An In atom (with a share of the trapped electrons; neighbours O at 2.14, 2.16, 2.28 and 2.58 Å; nearest metal Zn at 2.55 Å; 3.28 Å from the defect) at interstitial H (charge -1; as a hydroxyl; nearest metals Zn at 2.5 Å, Ga at 2.6 Å, Ga at 2.6 Å, Zn at 2.7 Å and In at 3.0 Å) in amorphous form of InGaZnO$_4$ was studied in HSE06 on r2SCAN geometries (remark: such values missed their lab check, which had only other elements; a learned potential made the glass; it may ionize in a larger cell; metals trap two of the electrons, and in HSE06 such forms are almost never as stable as charge +1; includes a lasting rearrangement of the glass), where its C_Q (e²qQ/h) of ¹¹⁵In equals -393 MHz and its quadrupolar asymmetry parameter η$_Q$ equals 0.61.